{"formula": "GeH4 on amorphous SiO2 with 4.1 Si-CH3 groups/nm²", "case": "coverage 0.69 per nm², intact", "xc": "rev-vdW-DF2//r²SCAN+rVV10", "remark": "not checked against measurements; one small patch, and a learned potential made the glass", "adsorption energy E_ads (negative = exothermic) [eV]": -0.29}